Simulation summary

Calculations on the gas-phase reaction GaH2(vinyl) → GaH3 + C2H2 with transition-state theory on ωB97M-V//PBE0-D3(BJ) (remark: not checked against measurements) yield a log10 k_uni (s⁻¹) in the high-pressure limit at 200 °C of -9.9, a log10 k_uni (s⁻¹) in the high-pressure limit at 300 °C of -5.8 and a log10 k_uni (s⁻¹) in the high-pressure limit at 400 °C of -3.0.

With transition-state theory on ωB97M-V//PBE0-D3(BJ), we obtain for the gas-phase reaction ZnMe(iBu) → ZnHMe + Me2C=CH2 (remark: not checked against measurements) a log10 k_uni (s⁻¹) in the high-pressure limit at 200 °C of -7.0, a log10 k_uni (s⁻¹) in the high-pressure limit at 300 °C of -3.4 and a log10 k_uni (s⁻¹) in the high-pressure limit at 400 °C of -0.9.

Calculations on the gas-phase reaction SnCl3(StBu) → SnCl3(SH) + Me2C=CH2 with transition-state theory on ωB97M-V//PBE0-D3(BJ) (remark: not checked against measurements) yield a log10 k_uni (s⁻¹) in the high-pressure limit at 200 °C of -5.4, a log10 k_uni (s⁻¹) in the high-pressure limit at 300 °C of -2.0 and a log10 k_uni (s⁻¹) in the high-pressure limit at 400 °C of 0.5.

Calculations on the gas-phase reaction Nb(NtBu)H(NEt2)2 → Nb(NtBu)(NEt2) + HNEt2 with transition-state theory on r²SCAN-D4//PBE0-D3(BJ) (remark: not checked against measurements; the saddle lies below the separated products; a ground state's spin is unsure; the products need a change of spin) yield a log10 k_uni (s⁻¹) in the high-pressure limit at 200 °C of -12.0, a log10 k_uni (s⁻¹) in the high-pressure limit at 300 °C of -6.5 and a log10 k_uni (s⁻¹) in the high-pressure limit at 400 °C of -3.6.

Calculations on the gas-phase reaction SiEtCl3 → SiHCl3 + C2H4 with transition-state theory on ωB97M(2)//PBE0-D3(BJ) (remark: not checked against measurements) yield a log10 k_uni (s⁻¹) in the high-pressure limit at 200 °C of -27.3, a log10 k_uni (s⁻¹) in the high-pressure limit at 300 °C of -20.3 and a log10 k_uni (s⁻¹) in the high-pressure limit at 400 °C of -15.4.

Calculations on the gas-phase reaction Si(OH)(OtBu)3 → Si(OH)2(OtBu)2 + Me2C=CH2 with transition-state theory on r²SCAN-D4//PBE0-D3(BJ) (remark: not checked against measurements) yield a log10 k_uni (s⁻¹) in the high-pressure limit at 200 °C of -9.4, a log10 k_uni (s⁻¹) in the high-pressure limit at 300 °C of -5.3 and a log10 k_uni (s⁻¹) in the high-pressure limit at 400 °C of -2.5.

Calculations on the gas-phase reaction Ta(nPr)F4 → TaHF4 + propene with transition-state theory on r²SCAN-D4//PBE0-D3(BJ) (remark: not checked against measurements; the saddle lies below the separated products) yield a log10 k_uni (s⁻¹) in the high-pressure limit at 200 °C of -1.1, a log10 k_uni (s⁻¹) in the high-pressure limit at 300 °C of 1.3 and a log10 k_uni (s⁻¹) in the high-pressure limit at 400 °C of 3.1.

Calculations on the gas-phase reaction Pb(OMe)2 → PbH(OMe) + HCHO with transition-state theory on ωB97M(2)//ωB97M-V (remark: not checked against measurements; the saddle lies below the separated products) yield a log10 k_uni (s⁻¹) in the high-pressure limit at 200 °C of -1.8, a log10 k_uni (s⁻¹) in the high-pressure limit at 300 °C of 0.9 and a log10 k_uni (s⁻¹) in the high-pressure limit at 400 °C of 2.7.